{"formula": "cubic Sc2V2O7", "sg": "Fd-3m, No. 227", "xc": "r2SCAN", "bulk modulus B [GPa]": 223}
{"formula": "tetragonal NaBaSnTaO6", "sg": "P4/nmm, No. 129", "xc": "r2SCAN", "bulk modulus B [GPa]": 179}
{"formula": "orthorhombic TbSnGe", "sg": "Cmcm, No. 63", "xc": "r2SCAN", "bulk modulus B [GPa]": 72}
{"formula": "monoclinic Na7Ti12O28", "sg": "Pm, No. 6", "xc": "r2SCAN", "bulk modulus B [GPa]": 94}
{"formula": "triclinic Bi2GeWO8", "sg": "P-1, No. 2", "xc": "r2SCAN", "bulk modulus B [GPa]": 105}
{"formula": "monoclinic La5Nb2O12", "sg": "C2/m, No. 12", "xc": "r2SCAN", "bulk modulus B [GPa]": 141}
{"formula": "monoclinic CsGaTeS", "sg": "C2/c, No. 15", "xc": "r2SCAN", "bulk modulus B [GPa]": 20}
{"formula": "trigonal manganese(IV) sulfate", "sg": "P-3, No. 147", "xc": "r2SCAN+U+rVV10", "bulk modulus B [GPa]": 35}
{"formula": "ZnInAl2AsSe4", "sg": "P1", "xc": "r2SCAN+rVV10", "bulk modulus B [GPa]": 44}
{"formula": "monoclinic Zn4Fe2O7", "sg": "C2/m, No. 12", "xc": "r2SCAN+U", "bulk modulus B [GPa]": 39}
{"formula": "rhombohedral Li4BiNb3O12", "sg": "R3, No. 146", "xc": "r2SCAN", "bulk modulus B [GPa]": 119}
{"formula": "tetragonal GdLu2Al5O12", "sg": "I41/acd, No. 142", "xc": "r2SCAN+rVV10", "bulk modulus B [GPa]": 195}